| compound | symmetry | functional | result |
|---|---|---|---|
| Ba3SnTa2O9 (barium tin tantalum oxide) | P-3m1, #164 | r2SCAN | effective mass of electrons 2.40 m_e |
| Pd2AgSb2 (palladium silver antimonide) | C2/m, #12 | r2SCAN | elastic constant C46 6.7 GPa |
| TiNi2Pt9 | P4/mmm | r²SCAN with spin–orbit coupling | orbital moment of Ti for c-axis magnetisation 0.005 Bohr magnetons; orbital moment of Ni for c-axis magnetisation 0.024 Bohr magnetons; orbital moment of Ti for a-axis magnetisation 0.005 Bohr magnetons; orbital moment of Ni for a-axis magnetisation 0.032 Bohr magnetons |
| Sc5GeTe4 | I4/m | r2SCAN | average Bader volume per Sc atom 12.4 Å^3; average Bader volume per Ge atom 33.5 Å^3; average Bader volume per Te atom 37.9 Å^3 |